Computed values

When chromium incorporated on the silicon sublattice in β-N$_{4}$Si$_{3}$ in P6$_{3}$/m, No. 176 is calculated with r2SCAN meta-GGA, the on-site magnetic moment of Cr in the -1 charge state, integrated over the PAW sphere is 2.46 μB and the on-site magnetic moment of Cr in the -2 charge state, integrated over the PAW sphere is 3.08 μB.